- Sr3CuMnO6 in C2/c, temperature: 300, mass of: Cu, mass: 300.0: Boltzmann equation in r²SCAN+U, with Cu's mass set to 300 (remark: without scattering by spins) κ_ph along b (300 K, Peierls–Boltzmann equation, r²SCAN+U, mass substitution on one element) 3.04 W/(m·K), κ_L along c at 300 K (r2SCAN+U BTE, modified mass for one element) 4.63 W/(m·K)
- (111) tetragonal Nb3B2 surface in P4/mbm: r²SCAN E_vac − E_F 4.3 eV [experiment: Nb3B2 (P4/mbm): work function = 3.37 eV (298 K)]
- ilmenite-type magnesium metagermanate in R-3: r²SCANh magnetic moment per atom 0.0 μB per atom
- α-germanium nitride: r²SCAN magnetic moment per atom 0.0 μB per atom
- Mg2ZrO4 in P4122: HSE06 computed smallest valence-to-conduction band separation at the same k-point 6.31 eV
- B3 magnesium selenide: r²SCAN+rVV10 calculated density 3.29 g cm⁻³, cohesion energy 3.71 eV/atom [experiment: MgSe (phase not stated): density = 4.21 g/cm³, cohesive energy = 662 kJ/mol (heats of formation)]
- Mn4Fe2Ga3 in P-3m1: r²SCAN+DMFT at 600 K with a fixed double counting change in resistivity ρ on lowering the assumed scattering rate from Γ to Γ/10 1 %, DMFT-calculated S²/ρ in the PM phase at 600 K 0.0 μW/(cm K²), electronic thermal conductivity at 600 K from DMFT 7.69 W/(m·K)
- Cr2Mn3Ga in P4/mmm, (102) surface: r²SCAN surface energy per unit area 1.6 J m⁻²
- trigonal Bi2Ge2S5 in P-3m1: r²SCAN+D4 magnetic moment per atom 0.0 μB per atom
- cubic Ca6ZrSe8 in Fm-3m: r²SCAN LTC in the direction of easiest heat flow at 300 K from the phonon Boltzmann equation at the r2SCAN level 4.08 W/(m·K)
- Gd2HfO5 in Cmcm: r²SCAN calculated density 7.43 g cm⁻³, decomposition energy ΔE_d (compound minus competing phases) 55 meV per atom, cohesion energy 7.31 eV/atom
- (101) tetragonal AgMg2AlSe4 surface in I-42m: r²SCAN surface energy per unit area 0.5 J m⁻²